MS2 gives LiRhSe2 (10-10) in P-3m1, no. 164 (16.3 Å thick film) a calculated bandgap of 0.39 eV.
HISS gives a (110) surface slab of TiTa2Ru4Al (roughly 9 Å in thickness, outermost Al sites occupied by Ag) a calculated bandgap of 0.00 eV.
HSE06 predicts that Ru3NiAl6 in Amm2 has a calculated bandgap of 0.00 eV.
HSE06 predicts that NiTa2O6 (001) in P42/mnm, no. 136 (4.5 Å thick film) has a calculated bandgap of 2.28 eV.